DFT results

According to LAK, Al_Zr in the TiN(001)/m-ZrO$_2$(010)/TiN(001) stack with 5.5 excess O per nm² (site in the monoclinic-phase ZrO$_2$ film with 7 O bonds, 3.4 Å from the electrode's outermost plane at interface 1, 9.2×10¹³ cm⁻²) (remark: one site in one model; the defect moves or rebonds away from this site; includes a wider rearrangement of the stack; not checked against measurements) has a formation energy with E$_F$ pinned to the electrode's Fermi level, against fcc Al and hcp Zr of 1.78 eV.
According to r2SCAN on HSE06 geometries, Zn replacing Si ($\mathrm{Zn_{Si}}$) in low quartz (SiO$_2$) (charge -1, spin 1/2, about C2 symmetry, nucleus: Si with 4 O at 1.59 to 1.63 Å, 1.59 Å from the atom with the most spin, mean of 2 alike) (remark: the isotropic part lacks core polarization) has a ²⁹Si Fermi contact term of 7.97 MHz and a ²⁹Si anisotropic HFCC A$_{aniso}$ (A∥ = A$_{iso}$ + 2A_aniso) of -0.68 MHz.
At the r2SCAN+rVV10 level, InCl3 adsorbed on bare wurtzite ZnO(10-10) (coverage 0.75 per nm², intact) shows a shortest adsorbate–surface Cl–Zn distance of 2.38 Å, a shortest adsorbate–surface In–O distance of 2.15 Å and a largest Δd(In-Cl) on adsorption of 0.182 Å.
At the HSE06 on r2SCAN geometries level, an O atom (bonded to 1 In, 1 Ga and 1 Zn; 3.99 Å from the defect) at an O vacancy holding one H (charge -1; as H on metal; the missing O was bonded to 2 Ga and 1 Zn; nearest metals In at 2.0 Å, In at 2.1 Å, In at 2.4 Å, Ga at 2.8 Å and Ga at 3.5 Å) in amorphous InGaZnO4 (remark: such values missed their lab check; a learned potential made the glass; it may ionize in a larger cell; metals trap two of the electrons, and in HSE06 such forms are almost never as stable as charge +1) shows a ¹⁷O C_Q of 5.00 MHz.
According to HSE06 (partly with r2SCAN force constants) + T-matrix, O replacing C ($\mathrm{O_{C}}$) in 4H-SiC (P6$_3$mc) (4H polytype, off-center O on the hexagonal C site, neutral charge state) (remark: not checked against measurements; from a small supercell, whose images affect the defect strongly) has a resonance frequency for phonon scattering of 4.1 THz.
At the rev-vdW-DF2 level, the dissociation of adsorbed CHCHCHC into adsorbed CHCHC and adsorbed CH on the Ru/Si-terminated (110) surface of CsCl-type RuSi shows a transition-state C–C bond length for the bond being broken of 2.14 Å, a ν‡ (magnitude of the imaginary frequency, fixed slab) of 228 1/cm, a Bader charge on the adsorbate in the transition state (net) of -2.26 e and a zero-point energy contribution to the forward activation barrier of -0.10 eV.
According to r2SCAN + harmonic transition-state theory, an O vacancy near the interface of HfO2/SiO2 on Si0.75Ge0.25(001) strained to Si (0.3 Å into the Si0.75Ge0.25 from interface 1, the upper (001) face of Si0.75Ge0.25 against SiO2, total charge 0, reaction: Si-Si + H2O → Si-OH + H-Si) (remark: one path at one site in one model; only H's modes are counted; no tunnelling; not checked against measurements) has a KIE (k$_H$/k$_D$) of the forward reaction at 125 °C of 4.3, a KIE (k$_H$/k$_D$) of the forward reaction at 400 °C of 2.4, a reverse H/D kinetic isotope effect at 125 °C of 1.9 and a reverse H/D kinetic isotope effect at 400 °C of 1.6.
At the r2SCAN-D4//ωB97X-D3(BJ) level, the gas-phase abstraction CuCl + CH3 → Cu + CH3Cl (remark: the same calculation in ωB97M-V missed its lab check on activation energies; the saddle lies below the separated products) shows a ΔH‡(298 K) relative to separated reactants on the doublet surface of 14.7 kJ/mol.